DFT results

With harmonic transition-state theory on optB88-vdW//rev-vdW-DF2, we obtain for the reaction Ti(N(CH3)2)4* → Ti(N(CH3)2)3* + N(CH3)2* on Si-terminated C54-TiSi2(111) precovered with 17.6 Ti per nm² (1.82 nm² cell) (remark: the same calculation in rev-vdW-DF2 missed its lab check on clean surfaces' barriers; the program warned about an electronic state; the barrier may be too high, as the path starts above the reactants' lowest state; may be too fast, as any rise to the separated fragments isn't counted) a log10(kf/s⁻¹) at 200 °C of 8.1, a log10(kf/s⁻¹) at 300 °C of 8.7 and a log10(kf/s⁻¹) at 400 °C of 9.1.

Calculations on the Langmuir–Hinshelwood step cyclo[C(CHCH3)CHCHCHCHCH](a) + O(a) → cyclo[C(CHCH2)CHCHCHCHCH](a) + OH(a) over Mo(111) with harmonic transition-state theory on rev-vdW-DF2 (remark: this method missed its lab check on barriers) yield a log10 of the forward rate coefficient in s⁻¹ per surface site at 200 °C, for unit coverages of the reactants of 6.5, a log10 of the forward rate coefficient in s⁻¹ per surface site at 300 °C, for unit coverages of the reactants of 7.6, a log10 of the forward rate coefficient in s⁻¹ per surface site at 400 °C, for unit coverages of the reactants of 8.4 and a log10 of the reverse rate constant in s⁻¹ at 300 °C, per site at unit coverages of 8.8.